First-principles data

compound, theory, first-neighbour Os distance at the step foot [angstrom], Bader charge at the foot of the step [e], Hirshfeld local magnetic moment magnitude at the bottom of the step [μ_B]
a single Nb adatom at an A step (with a square microfacet) of Os(0001), r2SCAN+rVV10, 2.53, 1.11, 0.00